compound	case	method	remark	result
(101)[010] symmetric tilt GB in C11b-structure MoSi2	-	r²SCAN	-	closest Mo-Mo approach 3.20 angstrom; shortest Mo–Si interatomic distance 2.54 angstrom; closest Si-Si approach 2.26 angstrom
amorphous InGaZnO4 of low density (5.53 g/cm³)	O atom (bonded to 3 In and 1 Ga; to 2 In and 1 Ga without the defect; 2.65 Å from the defect) at an O vacancy (charge 0; the missing O was bonded to 2 In and 2 Ga; nearest metals Ga at 1.7 Å, In at 1.8 Å, In at 2.4 Å, Ga at 2.5 Å and In at 3.3 Å)	r²SCAN	not checked against measurements; a learned potential made the glass; with the core hole its sign may differ	O 1s binding energy shift in the initial-state approximation, relative to the O mean in the pristine film 0.00 eV; initial-state contribution to the O 1s binding energy shift, referenced to the same atom with no defect present 0.11 eV
gaseous Se(OH)(OiPr)	name: hydroxo(isopropoxo)selenium	B2GP-PLYP-D3(BJ)//ωB97X-D3(BJ)	not checked against measurements; the ion is at best metastable	IE_ad 8.14 eV
Cu_4 supported on β-Si3N4 (10-10) with 4.5 NH2 per nm² and 4.5 NH per nm²	lowest form found, unreacted with the surface	HSE06+D3(BJ)//r²SCAN+rVV10	the same calculation in r2SCAN+rVV10 missed its lab check; may include a change of the surface itself	cluster binding energy per atom vs. separated adatoms on the surface (positive = bound) 1.14 eV; mean adsorption energy per atom relative to free atoms (positive = exothermic) 2.13 eV; fragmentation energy into adsorbed clusters of 2 and 2 atoms 0.82 eV
molecular O2 trapped interstitially in an amorphous In/Ga/Zn oxide, In:Ga:Zn = 3:2:1	at a site beside a void where it rests at charge 0 as a triplet O2 molecule, with O bonded to no metal, and O bonded to no metal, Fermi level at the conduction band minimum, against O2 gas	HSE	a learned potential made the glass; not checked against measurements, and a related check on crystals missed; without dispersion; one site in one model	defect formation energy, q = 0 1.51 eV; defect formation energy, q = -1 0.90 eV; defect formation energy, q = -2 0.48 eV
the gas-phase dissociative electron attachment e⁻ + MoHF4 → MoF4⁻ + H	-	r²SCAN-D4//ωB97X-D3(BJ)	not checked against measurements	thermodynamic energy threshold E_thr at 0 K -0.29 eV
3-atom tantalum cluster on the (110) surface of molybdenum	lowest form found, unreacted with the surface	GGA-PBEsol	the same calculation in r2SCAN+rVV10 missed its lab check	cluster binding energy per atom vs. separated adatoms on the surface (positive = bound) 0.52 eV; reaction energy for cluster(N) → cluster(N−1) + isolated adatom, all adsorbed 0.92 eV; ΔE per atom relative to bulk metal 0.70 eV; mean adsorption energy per atom relative to free atoms (positive = exothermic) 8.23 eV
decomposition of surface-bound SiH2OH to surface-bound SiHOH and hydrogen adatom on Ru(0001)	-	optB88-vdW//rev-vdW-DF2	not checked against measurements; a bond is so stretched that an adsorbate may be little more than its pieces	ΔEr (each adsorbed species calculated separately) -0.32 eV